Calculated properties

crystal	symmetry	system	theory	result
Ga4Al2As3Sb3	P3m1	-	LDA	calculated E_gap 0.0 eV
Na2KPO3S	Cm	(001) in-plane biaxial strain of -1.5%	MACE-MPA-0 (machine-learned potential)	elastic strain energy 1.289 meV atom⁻¹; half-trace of the in-plane stress tensor (compression negative) -0.815 GPa
Tl2LaAcSe2S2	P2/m	applied [010]–[100] shear of +0.75%	r2SCAN-L	elastic strain energy 0.104 meV atom⁻¹; σ_shear 0.184 GPa
hexagonal WSi2	P6222	+1% uniaxial strain along [1-100]	MACE-MPA-0 (machine-learned potential)	min. optical phonon freq. at Γ (imag. as negative) 118.4 1/cm